DFT results

Crystal & System & Method & Remark & Activation barrier from reactants adsorbed at infinite separation [eV] \\
\hline
reaction NH$_3$* + I* → NH$_2$* + HI* on the Al/Ni-terminated NiAl(110) surface & - & rev-vdW-DF2 & this method missed its lab check & 1.97 \\
the reaction CH3C(O)CHCCH2* + O* → CH3C(O)CHCCH* + OH* on Mo(321) & - & RPBE//rev-vdW-DF2 & - & 1.09 \\
reaction CH$_3$C(C)CHC(C)CH$_2$* + O* → CH$_3$C(C)CHC(C)CH* + OH* on the Ru(0001) surface & - & rev-vdW-DF2 & this method missed its lab check & 1.78 \\
the reaction CoCl2* + H* → CoCl* + HCl* on Si-terminated CoSi2(111) & - & optB88-vdW//rev-vdW-DF2 & the same calculation in rev-vdW-DF2 missed its lab check; the saddle is only one stage's, and another may be higher; DFT didn't follow the whole path & 1.04 \\
reaction CH$_2$CCH$_2$* + O* → CH$_2$CCH* + OH* on the Ir(111) surface & - & optB88-vdW//rev-vdW-DF2 & the same calculation in rev-vdW-DF2 missed its lab check & 1.43 \\
RuO$_3$(OH)* + H* → RuO$_3$* + H$_2$O* on Al-terminated RuAl(100) & - & r²SCAN+rVV10//rev-vdW-DF2 & the same calculation in rev-vdW-DF2 missed its lab check; a much lower path may exist; probably too high; only an estimate, as no saddle converged & 2.41 \\
reaction CH$_3$N(CH$_2$)CH$_2$O* + O* → CH$_3$N(CH$_2$)CHO* + OH* on the Cu(111) surface & - & RPBE//rev-vdW-DF2 & - & 0.38 \\
reaction of adsorbed HI with adsorbed O to give adsorbed OH and adsorbed I on the (110) surface of RhAl terminated by both Al and Rh & - & optB88-vdW//rev-vdW-DF2 & the same calculation in rev-vdW-DF2 missed its lab check; the top lies below the separated reactants or products & -0.03 \\
reaction CH$_3$N(CH$_2$)CHCN(CH$_3$)CH$_3$* + O* → CH$_3$N(CH)CHCN(CH$_3$)CH$_3$* + OH* on the Co(0001) surface & - & optB88-vdW//rev-vdW-DF2 & the same calculation in rev-vdW-DF2 missed its lab check & 1.30 \\
adsorbed NH$_3$ + adsorbed O → adsorbed NH$_2$ + adsorbed OH on Ru/Si-terminated CsCl-type RuSi(110) & - & r²SCAN+rVV10//rev-vdW-DF2 & the same calculation in rev-vdW-DF2 missed its lab check & 0.94 \\
reaction CH$_2$CCHC* + O* → CHCCHC* + OH* on the Rh(111) surface & - & RPBE//rev-vdW-DF2 & - & 1.59 \\
reaction CHCHO* + O* → CHCO* + OH* on the W(110) surface & - & RPBE//rev-vdW-DF2 & - & 2.14 \\
reaction Ni(iPr-dad)* + O* → Ni(CH3CH(CH3)NCHCHNC(CH3)CH3)* + OH* on Ni(111) & iPr-dad: 1,4-diisopropyl-1,4-diazabutadiene & rev-vdW-DF2 & this method missed its lab check & 0.92 \\
MoO(OH)(a) + H(a) → MoO(a) + H$_2$O(a) reaction on the Si-terminated (10$\bar{1}$1) slab of hexagonal MoSi$_2$ & - & r²SCAN+rVV10//rev-vdW-DF2 & the same calculation in rev-vdW-DF2 missed its lab check; the barrier may be far too high, as the path may not begin at the reactant's lowest pose; only an estimate, as no saddle converged & 2.42 \\
H$_2$_ads + Cl_ads → HCl_ads + H_ads on nickel-terminated δ-Ni$_2$Si(100) (lattice constants b < a < c) & - & rev-vdW-DF2 & this method missed its lab check; only an estimate, as no saddle converged & 1.12 \\
reaction Pt(MeCp)(CH3)3* + O* → Pt(MeCp)(CH2)(CH3)2* + OH* on Pt(111) & - & RPBE//rev-vdW-DF2 & - & 1.09 \\